DFT results

Crystal & Symmetry & Theory & Result \\
\hline
BiK₄Pu₃Se₈ & #166 & r²SCAN+rVV10 & mean Bader charge (K) 0.80 e; mean Bader charge (Bi) 1.20 e; mean Bader charge (Pu) 1.74 e; mean Bader charge (Se) -1.20 e \\
Pd14CuSn & Amm2 & r2SCAN & mean Bader charge (Pd) -0.08 e; mean Bader charge (Cu) 0.24 e; mean Bader charge (Sn) 0.89 e \\
Ca4PrO(BO3)3 & Cm & r2SCAN & mean Bader charge (Ca) 1.62 e; mean Bader charge (Pr) 2.24 e; mean Bader charge (B) 2.40 e; mean Bader charge (O) -1.59 e \\
As₄Ba₂In₂Mg & #12 & r²SCAN+rVV10 & mean Bader charge (Ba) 1.34 e; mean Bader charge (Mg) 1.61 e; mean Bader charge (In) 0.69 e; mean Bader charge (As) -1.42 e \\
Ca2Pd4Ge3Bi & P-4m2 & r2SCAN & mean Bader charge (Ca) 1.46 e; mean Bader charge (Pd) -0.72 e; mean Bader charge (Ge) -0.04 e; mean Bader charge (Bi) 0.09 e \\
CuSmSn & #186 & r2SCAN & mean Bader charge (Sm) 1.47 e; mean Bader charge (Cu) -0.57 e; mean Bader charge (Sn) -0.91 e \\
C₂MgO₆Ra & #166 & r2SCAN & mean Bader charge (Ra) 1.72 e; mean Bader charge (Mg) 1.79 e; mean Bader charge (C) 2.37 e; mean Bader charge (O) -1.38 e \\
Ba₂CaSb₂ & #72 & r²SCAN+rVV10 & mean Bader charge (Ba) 1.31 e; mean Bader charge (Ca) 1.33 e; mean Bader charge (Sb) -1.98 e \\
CuPd₂ & #139 & r2SCAN & mean Bader charge (Pd) -0.13 e; mean Bader charge (Cu) 0.26 e \\
MgPd₃Sn₃ & #148 & r2SCAN & mean Bader charge (Mg) 1.59 e; mean Bader charge (Pd) -0.93 e; mean Bader charge (Sn) 0.40 e \\
CrCu₂O₄Sc & #164 & r²SCAN+U & mean Bader charge (Cu) 0.59 e; mean Bader charge (Sc) 2.07 e; mean Bader charge (Cr) 1.86 e; mean Bader charge (O) -1.28 e \\
MoO₆Sr₂Zn & #12 & r2SCAN & mean Bader charge (Sr) 1.64 e; mean Bader charge (Zn) 1.40 e; mean Bader charge (Mo) 2.85 e; mean Bader charge (O) -1.26 e \\
B₄Li₆O₁₂Zn₃ & #2 & r2SCAN & mean Bader charge (Li) 0.90 e; mean Bader charge (Zn) 1.32 e; mean Bader charge (B) 2.41 e; mean Bader charge (O) -1.58 e \\
Au₃Ba₃Zn & #12 & r2SCAN & mean Bader charge (Ba) 1.22 e; mean Bader charge (Au) -1.19 e; mean Bader charge (Zn) -0.09 e \\
Ga₂O₇Si₂ & #12 & r2SCAN & mean Bader charge (Ga) 2.06 e; mean Bader charge (Si) 3.34 e; mean Bader charge (O) -1.54 e \\
CmZrO₄ & #166 & r2SCAN & mean Bader charge (Cm) 2.35 e; mean Bader charge (Zr) 2.71 e; mean Bader charge (O) -1.27 e \\